## amorphous indium zinc oxide with an atomic In:Zn ratio of 1:5, O atom (bonded to 1 In and 3 Zn; 3.25 Å from the defect) at interstitial H (charge +1; as a hydroxyl; nearest metals In at 2.5 Å, Zn at 2.5 Å, Zn at 2.6 Å, Zn at 2.8 Å and Zn at 2.8 Å)
r²SCAN results
remark: not checked against measurements; a learned potential made the glass; includes a lasting rearrangement of the glass; without the cell's charged background, about 0.2 eV higher per unit of positive charge; with the core hole its sign may differ
O 1s binding energy shift in the initial-state approximation, relative to the O mean in the pristine film: 0.02 eV
initial-state O 1s core-level binding energy shift relative to the same atom in the defect-free structure: 0.34 eV

## amorphous Ga-Zn oxide (Ga:Zn = 1:2), O atom (bonded to 1 Ga and 2 Zn; 2.88 Å from the defect) at interstitial H (charge -1; as a hydroxyl; nearest metals Ga at 2.4 Å, Ga at 2.6 Å, Zn at 2.6 Å, Zn at 2.8 Å and Zn at 3.0 Å)
r²SCAN results
remark: not checked against measurements; a learned potential made the glass; metals trap two of the electrons, and in HSE06 such forms are almost never as stable as charge +1; without the cell's charged background, about 0.2 eV higher per unit of positive charge; with the core hole its sign may differ
O 1s binding energy shift in the initial-state approximation, relative to the O mean in the pristine film: -0.19 eV
initial-state O 1s core-level binding energy shift relative to the same atom in the defect-free structure: 0.04 eV